Computed values

r2SCAN run on CoCuPdTi (No. 99) finished: nearest neighbours (Co–Cu) = 2.52 Å, nearest neighbours (Ti–Co) = 2.56 Å, nearest neighbours (Pd–Cu) = 2.62 Å